DFT results

formula & case & theory & remark & result \\
\hline
wurtzite CoO(0001) with 5.7 bridging OH per nm² (a model of cobalt's native oxide) & reaction HfCp2Me2 → Hf(C5H5)2Me* + Me* (HfCp2Me2 = bis(cyclopentadienyl)dimethylhafnium), 1.40 nm² cell & r2SCAN+rVV10 & not checked against measurements & adsorbed-product state energy with respect to the isolated reactants (with annealing of the surface) -1.56 eV \\
H/Si(110) (1 H on each first-layer Si) & reaction Si-H* + Hf(NEtMe)4 → Si-NEtMe* + HfH(NEtMe)3 (Hf(NEtMe)4 = tetrakis(ethylmethylamido)hafnium), 1.25 nm² periodic slab model & optB88-vdW//r2SCAN+rVV10 & not checked against measurements & ΔE_rxn (separated reactants → separated products) 0.61 eV \\
clean TiN(100) & reaction MoCl5 → MoCl4* + Cl* at a full inhibitor layer of butanoic acid (bound by nPrCOOH → C4H7O2* + ½ H2; 5.6 per nm²), 1.78 nm² periodic slab model & r2SCAN+rVV10 & not checked against measurements; a product has no bond to the surface, and might desorb & reaction energy with the products still adsorbed, referenced to the separated reactants 0.11 eV \\
HfO2 (amorphous, 6.7 OH/nm²) with the adsorbate from O-H* + Ru(PhEt)(Et-chd) → O-Ru(PhEt)(Et-chd·H)* & reaction Ru(PhEt)(Et-chd·H)* + H2 → RuH(PhEt)(Et-chd·H)* + H* (with that H on an atom that held the fragment), 1.19 nm² periodic slab model & optB88-vdW//r2SCAN+rVV10 & not checked against measurements; one patch of a glass that a learned potential made; the precursor's own reaction is doubtful & reaction energy with the products still adsorbed, referenced to the separated reactants 1.05 eV \\